Simulation summary

the study of adsorption in HSE06 (starting from r2SCAN+rVV10's structures) run on Cs6K3AlSb4 (P63/mmc), (10-12) surface finished: HSE06-calculated carbon adsorption energy ΔE_C = 4.77 eV
the study of adsorption in HSE06 (starting from r2SCAN's structures) run on Pd₅MgTe (P4/mmm), (001) face finished: HSE06-calculated carbon adsorption energy ΔE_C = 1.805 eV, CH₃ adsorption energy (HSE06) = 1.22 eV, ΔE_ads(C) − ΔE_ads(CH₃) (HSE06) = 0.59 eV
the study of adsorption in HSE06 (starting from r2SCAN's structures) run on InZnPd (Cmcm), (130) face finished: HSE06-calculated carbon adsorption energy ΔE_C = 4.31 eV, CH₃ adsorption energy (HSE06) = 1.08 eV, ΔE_ads(C) − ΔE_ads(CH₃) (HSE06) = 3.23 eV